{"formula": "formation of 2 H* from surface-bound H2 on the (0001) facet of Ru with CH2CHCH2 already adsorbed at an areal density of 2.9 nm⁻²", "case": "1.02 nm² cell", "xc": "harmonic transition-state theory on optB88-vdW//rev-vdW-DF2", "remark": "the same calculation in rev-vdW-DF2 missed its lab check on clean surfaces' barriers", "base-10 logarithm of the per-site reverse rate constant in s⁻¹ at 300 °C and unit coverages": 7.5, "decadic logarithm of the reactive sticking coefficient at 300 °C in the absence of blocking by the layer": 0.0}
{"formula": "HCOOH* dissociation to CHOH* + O* on CO/Ir(111) with 7.8 CO species/nm²", "case": "1.03 nm² cell", "xc": "harmonic transition-state theory on r2SCAN+rVV10//rev-vdW-DF2", "remark": "the same calculation in rev-vdW-DF2 missed its lab check on clean surfaces' barriers; the layer rearranges into a higher form than its reference, and a lower one may exist; the barrier may be too high, as the path starts above the reactants' lowest state", "base-10 logarithm of the per-site reverse rate constant in s⁻¹ at 300 °C and unit coverages": 5.0}
{"formula": "the reaction AlH(CH3)2* → Al(CH3)2* + H* on Al/Co-terminated CoAl(110) precovered with 14.3 Al per nm²", "case": "0.91 nm² cell", "xc": "harmonic transition-state theory on optB88-vdW//rev-vdW-DF2", "remark": "the same calculation in rev-vdW-DF2 missed its lab check on clean surfaces' barriers; an adsorbed state may be short-lived", "base-10 logarithm of the per-site reverse rate constant in s⁻¹ at 300 °C and unit coverages": 12.1}
{"formula": "reaction Ru(CO)2* → Ru(CO)* + CO* on Ru/Si-terminated CsCl-type RuSi(110) precovered with 8.2 SiCl per nm²", "case": "0.97 nm² cell", "xc": "harmonic transition-state theory on rev-vdW-DF2", "remark": "this method missed its lab check on clean surfaces' barriers; the layer rearranges into a higher form than its reference, and a lower one may exist; the layer rearranges into a lower form than its reference; the layer has a lower arrangement that the search missed; the barrier may be too high, as the path starts above the reactants' lowest state; the surface itself rearranges; the search may have missed a lower arrangement of the layer; the layer is metastable; no saddle was found on the path", "base-10 logarithm of the per-site reverse rate constant in s⁻¹ at 300 °C and unit coverages": -18.6}
{"formula": "fluorine loss from adsorbed SiFI3 (SiFI3* → SiI3* + F*) on the Si/Ti-terminated C54-TiSi2(131) slab with bulk axes a < b < c", "xc": "harmonic transition-state theory on r2SCAN+rVV10//rev-vdW-DF2", "remark": "the same calculation in rev-vdW-DF2 missed its lab check on barriers; the path may rise further; it probably has a faster way to split; only an estimate, as no saddle converged", "base-10 logarithm of the per-site reverse rate constant in s⁻¹ at 300 °C and unit coverages": -3.2, "log10 of the reaction probability per incident gas molecule at 300 °C": 0.0}
{"formula": "the reaction Si2H6* + F* → SiH3SiH2* + HF* on Si-terminated tetragonal MoSi2(112) precovered with 14.5 F per nm²", "case": "1.24 nm² cell", "xc": "harmonic transition-state theory on r2SCAN+rVV10//rev-vdW-DF2", "remark": "the same calculation in rev-vdW-DF2 missed its lab check on clean surfaces' barriers; the surface itself rearranges; an adsorbed state may be short-lived; the layer rearranges into a higher form than its reference, and a lower one may exist; the layer has a lower arrangement that the search missed; the barrier may be too high, as the path starts above the reactants' lowest state; may include a further rebuilding of the surface", "base-10 logarithm of the per-site reverse rate constant in s⁻¹ at 300 °C and unit coverages": 1.9}
{"formula": "MoHF5* → MoF5* + H* on Mo(110)", "xc": "harmonic transition-state theory on optB88-vdW//rev-vdW-DF2", "remark": "the same calculation in rev-vdW-DF2 missed its lab check on barriers; the saddle is mainly another motion than the bond's breaking", "base-10 logarithm of the per-site reverse rate constant in s⁻¹ at 300 °C and unit coverages": 0.8}
{"formula": "bond scission in SiH3SiH* to give SiH3* and SiH* on NiSi(010) with a mixed Ni–Si termination (axis convention b < a < c)", "xc": "harmonic transition-state theory on r2SCAN+rVV10//rev-vdW-DF2", "remark": "the same calculation in rev-vdW-DF2 missed its lab check on barriers; a pose with a barely broken bond is lower; the saddle has no imaginary mode on a rigid slab; the saddle is mainly another motion than the bond's breaking", "base-10 logarithm of the per-site reverse rate constant in s⁻¹ at 300 °C and unit coverages": 7.6}